Computed values

Q: What does r²SCAN give for the (0001) surface plane of Co₉NbTa₂ [R-3m, No. 166] (film thickness 18.5 Å)?
A: The D(E) averaged from about 0.2 eV below to about 0.2 eV above E_F is 0.482 states/eV per atom, the spin polarization around the Fermi energy is -64.16 % and the max. atomic spin moment m_s is 1.412 Bohr magnetons.

Task: estimate the r²SCAN result for Pt substituting for Al in Ti3AlC2 [P63/mmc] (1 in 8).
Answer: D(E) averaged from about 0.4 eV below to about 0.4 eV above E_F 0.351 states/eV per atom

Q: What does PET-OMat-S (machine-learned potential) give for the (100) surface plane of AlCu₂LaMg [I-4m2, No. 119] (film thickness 6.2 Å)?
A: The surface energy σ is 1.02 J m-2.

Q: What does r²SCAN give for the (001) surface plane of Hf₂N [Pnnm, No. 58] (film thickness 8.0 Å)?
A: The avg. NN distance r_NN is 2.157 Å, the height difference between the highest and lowest nuclei in the film is 6.274 Å and the minimum interatomic distance is 2.060 Å.